Relaxed structures from a DFT study of Ru on Te's site in free-standing monolayer 2H-MoTe2

They can include metastable forms and reference structures, such as a clean host or a free molecule. Learned potentials proposed many of the starting structures, and made any amorphous part.

A slab (Mo36RuTe71, charge +1, net moment 3 μB), relaxed in r2SCAN+rVV10:
108
Lattice="21.2375 0 0 -10.6187 18.3922 0 0 0 20" pbc="T T F"
Te 3.574 2.044 8.144
Te 17.664 2.044 8.143
Te -1.787 5.139 8.143
Te 1.786 5.138 8.144
Te -8.829 17.341 8.142
Te 8.832 17.341 8.142
Te 7.096 2.046 8.238
Te 14.142 2.046 8.238
Te -3.548 8.188 8.237
Te 3.549 8.188 8.238
Te -7.069 14.29 8.237
Te 7.073 14.291 8.237
Te 0 2.043 8.285
Te 10.618 2.047 8.275
Te 5.306 5.108 8.275
Te 8.851 5.113 8.252
Te 12.385 5.112 8.252
Te 15.93 5.108 8.275
Te 0 8.168 8.28
Te 7.083 8.177 8.252
Te 10.619 8.175 8.272
Te 14.155 8.177 8.251
Te -5.308 11.24 8.274
Te -1.769 11.243 8.251
Te 1.772 11.243 8.251
Te 5.311 11.24 8.274
Te 8.85 11.237 8.251
Te 12.39 11.236 8.251
Te -3.535 14.304 8.251
Te 0.002 14.306 8.276
Te 3.539 14.304 8.251
Te 10.621 14.309 8.274
Te -5.313 17.374 8.28
Te -1.766 17.371 8.251
Te 1.768 17.371 8.251
Te 5.315 17.375 8.28
Mo 19.349 3.135 9.949
Mo 10.62 18.252 9.948
Mo 3.457 0.049 10.005
Mo 7.097 0.024 10.047
Mo 14.142 0.024 10.047
Mo 17.784 0.049 10.005
Mo 5.291 3.015 10.028
Mo 15.946 3.015 10.027
Mo 1.887 3.133 9.951
Mo -0.001 6.033 10.005
Mo -3.487 6.141 10.027
Mo 3.486 6.142 10.028
Mo 14.144 6.14 10.05
Mo -1.797 9.2 10.046
Mo 1.798 9.2 10.046
Mo 10.62 12.245 10.049
Mo -5.318 15.301 10.046
Mo 5.322 15.302 10.046
Mo -8.811 15.368 10.026
Mo 8.815 15.368 10.026
Mo 8.832 3.078 10.055
Mo 12.405 3.078 10.055
Mo 7.093 6.14 10.05
Mo 10.618 6.12 10.057
Mo 5.31 9.178 10.055
Mo 8.838 9.204 10.057
Mo 12.4 9.203 10.057
Mo 15.928 9.177 10.054
Mo 0.002 12.243 10.056
Mo -3.525 12.269 10.056
Mo 3.528 12.269 10.056
Mo 7.098 12.271 10.054
Mo 14.143 12.271 10.054
Mo -1.784 15.337 10.056
Mo 1.788 15.338 10.056
Mo 0.001 18.38 10.057
Ru -0.001 2.039 11.232
Te 3.487 2.045 11.836
Te 10.619 2.048 11.838
Te 17.75 2.045 11.836
Te -1.745 5.064 11.836
Te 1.743 5.064 11.836
Te 5.288 5.098 11.8
Te 15.948 5.098 11.799
Te 0 8.129 11.79
Te 10.619 8.176 11.843
Te -5.31 11.239 11.837
Te 5.313 11.239 11.837
Te 0.002 14.306 11.837
Te 10.621 14.329 11.798
Te -8.874 17.414 11.836
Te -5.347 17.393 11.79
Te 5.35 17.394 11.79
Te 8.877 17.415 11.835
Te 7.065 2.049 11.852
Te 14.172 2.049 11.852
Te 8.845 5.112 11.858
Te 12.392 5.112 11.858
Te -3.536 8.161 11.851
Te 3.536 8.161 11.851
Te 7.079 8.172 11.858
Te 14.16 8.171 11.858
Te -1.768 11.232 11.856
Te 1.771 11.232 11.856
Te 8.854 11.244 11.857
Te 12.387 11.243 11.857
Te -7.087 14.315 11.851
Te -3.544 14.31 11.856
Te 3.548 14.31 11.856
Te 7.091 14.316 11.851
Te -1.776 17.376 11.856
Te 1.778 17.376 11.856

A slab (Mo36RuTe71, charge +1, net moment 1 μB), relaxed in r2SCAN+rVV10:
108
Lattice="21.2375 0 0 -10.6187 18.3922 0 0 0 20" pbc="T T F"
Te 0.002 2.045 8.13
Te -1.785 5.144 8.146
Te -8.827 17.342 8.147
Te 3.549 2.045 8.188
Te 17.686 2.045 8.183
Te 1.775 5.116 8.189
Te -3.549 8.184 8.249
Te -7.075 14.293 8.249
Te 8.843 17.359 8.182
Te 7.084 2.049 8.26
Te 10.618 2.047 8.282
Te 14.154 2.051 8.267
Te 5.303 5.106 8.272
Te 8.844 5.109 8.274
Te 12.379 5.109 8.269
Te 15.922 5.111 8.255
Te 0.003 8.185 8.258
Te 3.546 8.176 8.259
Te 7.076 8.171 8.274
Te 10.611 8.17 8.276
Te 14.149 8.175 8.262
Te -5.309 11.24 8.265
Te -1.766 11.247 8.259
Te 1.778 11.245 8.269
Te 5.312 11.237 8.282
Te 8.844 11.232 8.269
Te 12.384 11.232 8.262
Te -3.531 14.305 8.259
Te 0.009 14.311 8.279
Te 3.549 14.309 8.276
Te 7.083 14.298 8.267
Te 10.617 14.298 8.255
Te -5.299 17.369 8.258
Te -1.761 17.375 8.27
Te 1.777 17.377 8.276
Te 5.314 17.374 8.277
Mo 3.491 0.01 10.004
Mo 17.752 0.03 10.028
Mo 5.283 3.04 10.043
Mo -1.788 3.122 9.956
Mo 1.755 3.056 9.973
Mo 15.96 3.06 10.04
Mo -3.52 6.12 10.026
Mo -0.017 6.085 10.004
Mo 3.504 6.121 10.042
Mo -1.779 9.196 10.047
Mo -8.849 15.35 10.026
Mo -5.315 15.32 10.047
Mo 8.86 15.357 10.04
Mo -10.582 18.348 9.955
Mo 7.08 0.013 10.056
Mo 10.624 0.001 10.073
Mo 14.171 0.017 10.068
Mo 8.837 3.068 10.072
Mo 12.396 3.072 10.071
Mo 7.074 6.128 10.069
Mo 10.615 6.127 10.072
Mo 14.155 6.131 10.058
Mo 1.781 9.191 10.056
Mo 5.306 9.185 10.071
Mo 8.843 9.195 10.072
Mo 12.386 9.195 10.064
Mo 15.924 9.19 10.056
Mo -3.536 12.264 10.058
Mo 0.003 12.257 10.064
Mo 3.543 12.266 10.072
Mo 7.089 12.264 10.071
Mo 10.617 12.258 10.057
Mo 14.15 12.262 10.055
Mo -1.773 15.332 10.065
Mo 1.785 15.336 10.073
Mo 5.33 15.33 10.068
Ru -0.083 1.996 11.304
Te 3.457 2.029 11.821
Te 17.779 2.061 11.833
Te 1.715 5.045 11.82
Te -1.743 5.073 11.831
Te 5.281 5.093 11.838
Te 15.944 5.111 11.833
Te -0.005 8.141 11.817
Te -3.536 8.156 11.839
Te -5.311 11.239 11.848
Te -7.094 14.318 11.839
Te 10.629 14.318 11.832
Te -8.868 17.412 11.83
Te -5.342 17.383 11.817
Te 5.351 17.394 11.838
Te 8.904 17.432 11.834
Te 7.052 2.046 11.858
Te 10.618 2.048 11.864
Te 14.188 2.06 11.857
Te 8.84 5.108 11.87
Te 12.392 5.113 11.866
Te 3.527 8.15 11.858
Te 7.074 8.168 11.87
Te 10.617 8.174 11.864
Te 14.159 8.173 11.858
Te -1.771 11.232 11.854
Te 1.77 11.231 11.86
Te 5.313 11.237 11.863
Te 8.854 11.241 11.866
Te 12.387 11.242 11.857
Te -3.547 14.308 11.854
Te 0.002 14.307 11.857
Te 3.555 14.312 11.868
Te 7.108 14.323 11.857
Te -1.777 17.376 11.861
Te 1.783 17.38 11.868

A slab (Mo36RuTe71, charge +1, net moment 5 μB), relaxed in r2SCAN+rVV10:
108
Lattice="21.2375 0 0 -10.6187 18.3922 0 0 0 20" pbc="T T F"
Te -1.796 5.215 8.114
Te -8.773 17.296 8.12
Te 3.541 2.039 8.198
Te 17.651 2.025 8.188
Te 1.767 5.112 8.196
Te -3.551 8.225 8.241
Te -7.041 14.271 8.243
Te 8.812 17.338 8.191
Te -0.044 2.02 8.317
Te 7.082 2.046 8.268
Te 10.616 2.048 8.298
Te 14.145 2.046 8.272
Te 5.292 5.099 8.305
Te 8.84 5.105 8.286
Te 12.379 5.109 8.279
Te 15.933 5.119 8.279
Te 0.011 8.189 8.288
Te 3.544 8.175 8.267
Te 7.071 8.168 8.285
Te 10.612 8.17 8.292
Te 14.153 8.178 8.268
Te -5.297 11.247 8.274
Te 5.312 11.235 8.298
Te 8.845 11.231 8.28
Te 12.389 11.234 8.269
Te -1.756 11.258 8.265
Te 1.779 11.251 8.277
Te -3.518 14.308 8.266
Te 0.015 14.314 8.29
Te 3.545 14.304 8.286
Te 7.076 14.292 8.273
Te 10.63 14.304 8.279
Te -5.291 17.373 8.289
Te -1.756 17.373 8.278
Te 1.772 17.375 8.286
Te 5.301 17.366 8.288
Mo 19.319 3.26 9.935
Mo 10.711 18.172 9.941
Mo 3.479 0.01 10.023
Mo 17.723 0.013 10.044
Mo 1.82 3.095 10.005
Mo -0.021 6.072 10.02
Mo -3.496 6.186 10.028
Mo -8.781 15.335 10.03
Mo 7.103 0.019 10.072
Mo 14.156 0.012 10.079
Mo 5.282 3.014 10.062
Mo 15.938 3.047 10.05
Mo 8.829 3.064 10.086
Mo 12.397 3.074 10.083
Mo 3.481 6.132 10.061
Mo 7.08 6.131 10.084
Mo 10.611 6.122 10.084
Mo 14.15 6.139 10.066
Mo -5.313 9.203 10.065
Mo -1.789 9.216 10.057
Mo 1.799 9.208 10.07
Mo 5.299 9.179 10.085
Mo 8.837 9.193 10.084
Mo 12.396 9.2 10.074
Mo -7.075 12.256 10.066
Mo -3.52 12.272 10.069
Mo 0.006 12.262 10.077
Mo 3.538 12.264 10.086
Mo 7.092 12.264 10.083
Mo 10.622 12.252 10.067
Mo -5.302 15.302 10.058
Mo -1.767 15.332 10.078
Mo 1.787 15.336 10.087
Mo 5.319 15.319 10.08
Mo 8.839 15.343 10.052
Mo 0.002 18.39 10.087
Ru -0.18 1.944 11.156
Te 17.765 2.065 11.834
Te 5.272 5.088 11.84
Te 15.963 5.122 11.818
Te 0 8.148 11.813
Te 10.646 14.328 11.822
Te -5.332 17.383 11.816
Te 8.9 17.416 11.836
Te 3.458 2.02 11.855
Te 7.055 2.042 11.882
Te 10.619 2.05 11.874
Te 14.181 2.056 11.874
Te -1.764 5.121 11.86
Te 1.708 5.051 11.855
Te 8.839 5.105 11.885
Te 12.395 5.115 11.878
Te -3.538 8.189 11.86
Te 3.526 8.154 11.881
Te 7.071 8.167 11.886
Te 10.62 8.175 11.87
Te 14.163 8.175 11.869
Te -5.3 11.245 11.86
Te -1.763 11.24 11.871
Te 1.771 11.238 11.88
Te 5.314 11.236 11.874
Te 8.858 11.242 11.878
Te 12.392 11.243 11.869
Te -7.066 14.299 11.862
Te -3.536 14.31 11.872
Te 0.007 14.309 11.872
Te 3.552 14.308 11.884
Te 7.101 14.318 11.874
Te -8.836 17.37 11.861
Te -1.77 17.372 11.881
Te 1.779 17.379 11.884
Te 5.335 17.385 11.852

A slab (Mo36RuTe71, charge +1, net moment 3 μB), relaxed in HSE06:
108
Lattice="21.0747 0 0 -10.5374 18.2512 0 0 0 20" pbc="T T F"
Te 3.542 2.03 8.15
Te 1.773 5.094 8.15
Te -8.769 17.211 8.15
Te 8.768 17.21 8.15
Te 7.04 2.028 8.239
Te 14.034 2.028 8.24
Te 17.534 2.03 8.151
Te -1.773 5.093 8.151
Te -3.521 8.124 8.239
Te 3.52 8.125 8.239
Te -7.018 14.181 8.239
Te 7.017 14.182 8.239
Te 0.001 2.028 8.316
Te 10.537 2.029 8.285
Te 5.263 5.067 8.29
Te 8.784 5.072 8.252
Te 12.29 5.072 8.252
Te 15.811 5.066 8.29
Te 0 8.098 8.296
Te 7.028 8.113 8.252
Te 10.537 8.111 8.282
Te 14.046 8.113 8.252
Te 8.781 11.15 8.252
Te 12.293 11.149 8.252
Te -5.27 11.152 8.285
Te -1.757 11.155 8.251
Te 1.756 11.156 8.251
Te 5.269 11.153 8.285
Te -3.51 14.193 8.251
Te 0 14.195 8.285
Te 3.51 14.194 8.251
Te 10.537 14.202 8.29
Te -5.28 17.243 8.296
Te -1.754 17.236 8.251
Te 1.754 17.236 8.251
Te 5.28 17.244 8.296
Mo 7.049 0.026 10.044
Mo 14.025 0.026 10.044
Mo 3.413 0.057 10.008
Mo 17.661 0.057 10.007
Mo 5.251 2.979 10.028
Mo 15.823 2.98 10.028
Mo 1.882 3.114 9.956
Mo 19.195 3.113 9.958
Mo 0 5.968 10.007
Mo -3.45 6.099 10.028
Mo 3.45 6.1 10.028
Mo 7.046 6.096 10.047
Mo 14.028 6.096 10.047
Mo -1.791 9.133 10.044
Mo 1.791 9.134 10.044
Mo 10.537 12.143 10.047
Mo -5.279 15.175 10.044
Mo 5.279 15.175 10.044
Mo -8.736 15.255 10.028
Mo 8.735 15.255 10.028
Mo 10.537 18.106 9.957
Mo 8.758 3.056 10.051
Mo 12.317 3.056 10.051
Mo 10.537 6.064 10.054
Mo 5.269 9.098 10.051
Mo 8.764 9.135 10.053
Mo 12.31 9.135 10.053
Mo 15.805 9.098 10.051
Mo 0 12.141 10.052
Mo -3.493 12.178 10.052
Mo 3.492 12.179 10.052
Mo 7.049 12.18 10.051
Mo 14.025 12.18 10.051
Mo -1.779 15.222 10.052
Mo 1.778 15.222 10.052
Mo 0 18.228 10.053
Ru 0.003 2.025 11.288
Te 3.467 2.029 11.837
Te 7.014 2.03 11.846
Te 10.537 2.03 11.819
Te 14.06 2.03 11.846
Te 17.607 2.029 11.837
Te -1.735 5.03 11.837
Te 1.735 5.03 11.837
Te 5.249 5.059 11.782
Te 15.825 5.058 11.783
Te -3.509 8.101 11.846
Te 0 8.064 11.771
Te 3.509 8.101 11.845
Te 10.537 8.111 11.826
Te -1.756 11.146 11.849
Te 1.755 11.146 11.849
Te -5.271 11.152 11.819
Te 5.27 11.152 11.819
Te 8.784 11.156 11.85
Te -7.033 14.203 11.846
Te -3.518 14.199 11.849
Te 0 14.195 11.82
Te 3.518 14.199 11.848
Te 7.032 14.203 11.845
Te 10.537 14.217 11.782
Te -1.763 17.24 11.849
Te 1.762 17.24 11.849
Te -8.805 17.276 11.837
Te -5.309 17.26 11.772
Te 5.309 17.26 11.772
Te 8.804 17.275 11.837
Te 8.777 5.071 11.85
Te 12.296 5.071 11.85
Te 7.024 8.108 11.85
Te 14.05 8.108 11.85
Te 12.29 11.155 11.85

A slab (Mo36RuTe71, charge +1, net moment 1 μB), relaxed in HSE06:
108
Lattice="21.0747 0 0 -10.5374 18.2512 0 0 0 20" pbc="T T F"
Te 1.773 5.1 8.144
Te 8.763 17.207 8.145
Te 3.541 2.03 8.163
Te 7.04 2.028 8.249
Te 14.035 2.028 8.244
Te 17.534 2.029 8.156
Te -1.771 5.095 8.155
Te -3.521 8.125 8.244
Te 3.522 8.125 8.241
Te -7.019 14.182 8.249
Te 7.017 14.179 8.241
Te -8.77 17.211 8.164
Te -0.002 2.029 8.302
Te 10.539 2.028 8.289
Te 5.266 5.067 8.287
Te 8.787 5.07 8.259
Te 12.293 5.071 8.259
Te 15.814 5.065 8.295
Te -0.001 8.102 8.295
Te 7.031 8.112 8.255
Te 10.54 8.11 8.284
Te 14.048 8.111 8.259
Te 8.783 11.147 8.255
Te 12.296 11.148 8.259
Te -5.269 11.152 8.289
Te -1.757 11.158 8.256
Te 1.755 11.157 8.253
Te 5.269 11.152 8.283
Te -3.512 14.195 8.26
Te -0.002 14.196 8.287
Te 3.509 14.193 8.253
Te 10.537 14.198 8.286
Te -5.276 17.241 8.293
Te -1.755 17.237 8.26
Te 1.753 17.236 8.256
Te 5.277 17.243 8.296
Mo 3.433 0.046 10.016
Mo 14.026 0.025 10.048
Mo 17.66 0.049 10.009
Mo 5.252 2.991 10.034
Mo 15.825 2.979 10.033
Mo 1.872 3.13 9.958
Mo 19.203 3.109 9.959
Mo 0.006 5.974 10.009
Mo -3.449 6.1 10.032
Mo 3.457 6.095 10.027
Mo 7.044 6.094 10.05
Mo -1.79 9.134 10.047
Mo 1.789 9.134 10.045
Mo 10.537 12.145 10.05
Mo -8.747 15.248 10.034
Mo 5.277 15.177 10.044
Mo 8.742 15.251 10.027
Mo 10.516 18.107 9.96
Mo 7.041 0.023 10.052
Mo 8.763 3.053 10.058
Mo 12.317 3.054 10.057
Mo 10.54 6.066 10.059
Mo 14.032 6.094 10.053
Mo 5.271 9.101 10.052
Mo 8.768 9.132 10.056
Mo 12.31 9.132 10.059
Mo 15.807 9.099 10.057
Mo 0 12.144 10.055
Mo -3.495 12.177 10.058
Mo 3.494 12.177 10.053
Mo 7.046 12.176 10.052
Mo 14.03 12.178 10.058
Mo -5.281 15.184 10.052
Mo -1.777 15.221 10.058
Mo 1.777 15.22 10.055
Mo 0.001 18.231 10.058
Ru 0.023 2.011 11.24
Te 3.46 2.034 11.836
Te 7.012 2.032 11.85
Te 10.54 2.029 11.828
Te 17.618 2.026 11.837
Te -1.727 5.024 11.837
Te 1.736 5.037 11.842
Te 5.25 5.063 11.791
Te 15.83 5.056 11.789
Te 0.001 8.067 11.775
Te 3.51 8.1 11.843
Te 10.538 8.111 11.833
Te 1.757 11.146 11.85
Te -5.269 11.151 11.828
Te 5.27 11.152 11.823
Te -7.036 14.204 11.85
Te 0.001 14.195 11.826
Te 3.519 14.198 11.85
Te 7.033 14.202 11.843
Te 10.532 14.214 11.791
Te -8.813 17.278 11.837
Te -5.305 17.258 11.791
Te 5.308 17.258 11.776
Te 8.798 17.269 11.843
Te 14.064 2.028 11.851
Te 8.778 5.071 11.853
Te 12.299 5.071 11.856
Te -3.506 8.1 11.85
Te 7.025 8.108 11.851
Te 14.051 8.107 11.855
Te -1.754 11.147 11.852
Te 8.783 11.154 11.851
Te 12.29 11.155 11.854
Te -3.519 14.199 11.853
Te -1.763 17.241 11.853
Te 1.763 17.239 11.852

A slab (Mo36RuTe71, net moment 2 μB), relaxed in HSE06:
108
Lattice="21.0747 0 0 -10.5374 18.2512 0 0 0 20" pbc="T T F"
Te -1.789 5.22 8.094
Te -8.667 17.133 8.093
Te 17.523 2.035 8.247
Te -3.526 8.179 8.249
Te -6.974 14.15 8.249
Te 8.767 17.2 8.247
Te -0.088 1.977 8.27
Te 3.44 2.025 8.281
Te 6.995 2.032 8.313
Te 10.52 2.034 8.34
Te 14.038 2.036 8.318
Te 1.718 5.009 8.281
Te 5.222 5.043 8.343
Te 8.745 5.059 8.327
Te 12.265 5.064 8.31
Te 15.791 5.081 8.298
Te 0.012 8.14 8.295
Te 3.501 8.083 8.313
Te 6.998 8.086 8.327
Te 10.508 8.095 8.319
Te 14.03 8.116 8.279
Te 5.265 11.135 8.34
Te 8.762 11.132 8.31
Te 12.287 11.134 8.279
Te -5.255 11.161 8.282
Te -1.733 11.184 8.278
Te 1.776 11.167 8.309
Te -3.474 14.2 8.278
Te 0.031 14.213 8.321
Te 3.536 14.206 8.332
Te 7.026 14.181 8.319
Te 10.539 14.177 8.298
Te -5.238 17.233 8.295
Te -1.735 17.248 8.309
Te 1.777 17.252 8.332
Te 5.291 17.25 8.338
Mo -1.844 3.289 9.925
Mo -10.367 18.051 9.924
Mo -3.483 6.149 10.02
Mo -0.057 6.055 10.027
Mo -8.709 15.202 10.02
Mo -7.078 18.216 10.027
Mo 7.04 0.008 10.092
Mo 14.069 0.021 10.12
Mo 17.6 0.022 10.107
Mo 1.638 2.974 10.055
Mo 5.202 2.991 10.1
Mo 8.741 3.041 10.117
Mo 15.818 3.045 10.08
Mo 12.293 3.051 10.112
Mo 3.435 6.051 10.1
Mo 6.994 6.066 10.12
Mo 10.513 6.068 10.108
Mo 14.028 6.103 10.075
Mo 1.77 9.135 10.092
Mo 5.248 9.091 10.117
Mo 8.755 9.113 10.108
Mo 12.287 9.122 10.08
Mo 15.795 9.132 10.062
Mo -1.773 9.16 10.057
Mo 10.543 12.139 10.075
Mo -3.49 12.18 10.07
Mo 0.012 12.171 10.093
Mo 3.514 12.175 10.115
Mo 7.032 12.162 10.113
Mo 14.05 12.155 10.062
Mo -5.248 15.178 10.057
Mo -1.747 15.219 10.093
Mo 1.783 15.225 10.117
Mo 5.296 15.216 10.12
Mo 8.79 15.218 10.08
Mo 0.007 18.249 10.115
Ru -0.638 1.66 11.228
Te 15.831 5.114 11.819
Te -3.517 8.137 11.845
Te -0.018 8.096 11.823
Te -5.261 11.158 11.847
Te -7.005 14.179 11.845
Te 10.588 14.195 11.819
Te -5.291 17.229 11.823
Te 3.362 1.969 11.851
Te 6.972 2.014 11.896
Te 10.523 2.035 11.893
Te 14.072 2.056 11.896
Te 17.649 2.097 11.862
Te 1.631 4.969 11.851
Te 5.2 5.03 11.88
Te -1.773 5.131 11.853
Te 8.754 5.062 11.907
Te 12.293 5.083 11.889
Te 3.474 8.073 11.896
Te 7.004 8.092 11.907
Te 10.531 8.108 11.879
Te 14.048 8.122 11.866
Te 5.267 11.138 11.893
Te 8.792 11.147 11.889
Te 12.301 11.147 11.866
Te -1.753 11.16 11.869
Te 1.755 11.151 11.892
Te -3.505 14.195 11.869
Te 0.009 14.201 11.881
Te 3.534 14.203 11.906
Te 7.06 14.201 11.896
Te -8.737 17.192 11.853
Te -1.759 17.237 11.892
Te 1.773 17.252 11.906
Te 5.307 17.259 11.9
Te 8.884 17.278 11.862

A slab (Mo36RuTe71, net moment 4 μB), relaxed in HSE06:
108
Lattice="21.0747 0 0 -10.5374 18.2512 0 0 0 20" pbc="T T F"
Te 3.611 2.003 8.126
Te 17.463 2.003 8.125
Te 7.072 2.015 8.241
Te 14.003 2.015 8.241
Te -1.765 5.122 8.188
Te 1.765 5.122 8.188
Te -8.785 17.243 8.21
Te 8.785 17.242 8.21
Te 10.537 2.019 8.284
Te 0 2.085 8.342
Te 5.276 5.065 8.291
Te 8.789 5.076 8.267
Te 12.285 5.076 8.267
Te 15.798 5.065 8.291
Te -3.524 8.126 8.273
Te 0 8.12 8.3
Te 3.524 8.126 8.273
Te 7.031 8.123 8.279
Te 10.537 8.124 8.299
Te 14.044 8.123 8.279
Te -5.275 11.16 8.307
Te -1.758 11.153 8.285
Te 1.758 11.153 8.285
Te 5.275 11.16 8.307
Te 8.785 11.165 8.288
Te 12.29 11.165 8.288
Te -7.027 14.196 8.275
Te -3.51 14.186 8.278
Te 0 14.184 8.3
Te 3.51 14.186 8.278
Te 7.027 14.196 8.275
Te 10.537 14.218 8.315
Te -5.264 17.229 8.3
Te -1.747 17.22 8.265
Te 1.747 17.22 8.265
Te 5.263 17.229 8.299
Mo 1.996 3.083 9.939
Mo 19.078 3.083 9.938
Mo 3.463 0.051 10.021
Mo 17.611 0.05 10.021
Mo 5.297 2.975 10.025
Mo 15.777 2.975 10.025
Mo 0 6.045 10.04
Mo -3.482 6.091 10.044
Mo 3.482 6.091 10.045
Mo 10.537 18.203 10.015
Mo 7.061 0.014 10.052
Mo 14.014 0.014 10.052
Mo 8.778 3.048 10.058
Mo 12.297 3.048 10.058
Mo 7.047 6.092 10.059
Mo 10.537 6.076 10.067
Mo 14.028 6.092 10.059
Mo -1.775 9.128 10.073
Mo 1.775 9.128 10.073
Mo 5.274 9.114 10.077
Mo 8.772 9.141 10.078
Mo 12.303 9.141 10.078
Mo 15.801 9.114 10.076
Mo 0 12.147 10.08
Mo -3.501 12.174 10.08
Mo 3.501 12.174 10.08
Mo 7.044 12.187 10.081
Mo 10.537 12.167 10.081
Mo 14.031 12.188 10.081
Mo -5.27 15.182 10.067
Mo -1.768 15.211 10.072
Mo 1.768 15.211 10.072
Mo 5.27 15.182 10.067
Mo -8.751 15.262 10.062
Mo 8.751 15.262 10.062
Mo 0 18.226 10.062
Ru 0 2.243 11.216
Te 3.528 2.021 11.85
Te 10.537 2.023 11.835
Te 17.547 2.021 11.85
Te -1.746 5.013 11.829
Te 1.746 5.013 11.83
Te 5.264 5.041 11.796
Te 15.81 5.041 11.796
Te 0 8.084 11.828
Te 0 14.192 11.85
Te 10.537 14.237 11.829
Te -5.288 17.258 11.797
Te 5.288 17.258 11.796
Te 7.038 2.023 11.85
Te 14.036 2.023 11.85
Te 8.782 5.068 11.856
Te 12.293 5.068 11.856
Te -3.514 8.092 11.86
Te 3.514 8.092 11.86
Te 7.027 8.105 11.865
Te 10.537 8.113 11.851
Te 14.048 8.105 11.865
Te -1.758 11.144 11.872
Te 1.758 11.144 11.872
Te -5.274 11.156 11.853
Te 5.274 11.156 11.853
Te 8.785 11.164 11.875
Te 12.29 11.164 11.875
Te -7.032 14.219 11.869
Te -3.514 14.198 11.869
Te 3.514 14.198 11.869
Te 7.032 14.219 11.869
Te -1.756 17.235 11.86
Te 1.756 17.235 11.86
Te -8.796 17.316 11.851
Te 8.796 17.316 11.851

A slab (Mo36RuTe71), relaxed in HSE06:
108
Lattice="21.0747 0 0 -10.5374 18.2512 0 0 0 20" pbc="T T F"
Te -1.786 5.207 8.077
Te -8.675 17.142 8.076
Te -0.059 1.994 8.158
Te 3.438 2.026 8.28
Te 6.996 2.034 8.312
Te 10.526 2.036 8.331
Te 14.059 2.043 8.334
Te 17.545 2.016 8.257
Te 1.718 5.006 8.28
Te 5.224 5.044 8.328
Te 8.748 5.06 8.329
Te 12.268 5.065 8.312
Te 15.789 5.08 8.267
Te 0.015 8.14 8.277
Te 3.503 8.084 8.313
Te 7 8.088 8.329
Te 10.509 8.096 8.311
Te 14.032 8.115 8.285
Te -3.523 8.162 8.26
Te 5.27 11.14 8.332
Te 8.764 11.134 8.313
Te 12.287 11.137 8.285
Te -5.255 11.161 8.274
Te -1.733 11.182 8.28
Te 1.779 11.167 8.313
Te -6.987 14.161 8.26
Te -3.476 14.201 8.279
Te 0.033 14.214 8.315
Te 3.541 14.21 8.336
Te 7.044 14.197 8.335
Te 10.537 14.176 8.267
Te -5.236 17.236 8.276
Te 8.763 17.23 8.257
Te -1.733 17.25 8.312
Te 1.783 17.255 8.335
Te 5.294 17.252 8.331
Mo -1.782 3.248 9.91
Mo -10.369 18.126 9.909
Mo 1.59 2.946 10.027
Mo -3.51 6.105 10.012
Mo -0.061 6.066 10.013
Mo -8.761 15.201 10.012
Mo -7.07 18.207 10.013
Mo 7.03 0.006 10.087
Mo 10.55 0.009 10.114
Mo 14.087 0.011 10.122
Mo 17.581 0.012 10.133
Mo 5.202 3.004 10.092
Mo 8.75 3.036 10.115
Mo 12.29 3.052 10.111
Mo 15.856 3.084 10.075
Mo 3.446 6.045 10.093
Mo 6.988 6.063 10.117
Mo 10.517 6.077 10.107
Mo 14.046 6.09 10.074
Mo -5.278 9.14 10.062
Mo -1.756 9.149 10.053
Mo 1.763 9.127 10.088
Mo 5.249 9.102 10.115
Mo 8.765 9.112 10.107
Mo 12.278 9.117 10.081
Mo -7.017 12.152 10.062
Mo -3.499 12.175 10.069
Mo 0.013 12.177 10.091
Mo 3.526 12.174 10.114
Mo 7.032 12.16 10.112
Mo 10.54 12.162 10.074
Mo -5.247 15.198 10.053
Mo -1.741 15.215 10.091
Mo 1.781 15.224 10.117
Mo 5.297 15.237 10.123
Mo 8.844 15.234 10.075
Ru -0.732 1.602 11.175
Te 3.346 1.971 11.826
Te 1.624 4.953 11.826
Te -1.762 5.094 11.835
Te 15.835 5.114 11.845
Te -3.51 8.116 11.827
Te -0.016 8.087 11.826
Te -7.019 14.195 11.826
Te 10.59 14.199 11.845
Te -8.762 17.22 11.836
Te -5.298 17.236 11.826
Te 6.968 2.016 11.888
Te 10.528 2.037 11.898
Te 14.095 2.068 11.878
Te 17.652 2.078 11.896
Te 5.198 5.029 11.884
Te 8.755 5.062 11.901
Te 12.297 5.084 11.885
Te 3.474 8.069 11.888
Te 7.005 8.093 11.901
Te 10.531 8.108 11.887
Te 14.051 8.12 11.859
Te 1.757 11.149 11.884
Te 5.272 11.141 11.899
Te -5.261 11.158 11.854
Te -1.753 11.155 11.862
Te 8.795 11.15 11.886
Te 12.301 11.15 11.859
Te -3.509 14.197 11.862
Te 0.009 14.201 11.885
Te 3.537 14.203 11.903
Te 7.082 14.216 11.878
Te -1.76 17.24 11.884
Te 1.775 17.255 11.903
Te 5.29 17.251 11.924
Te 8.868 17.293 11.897
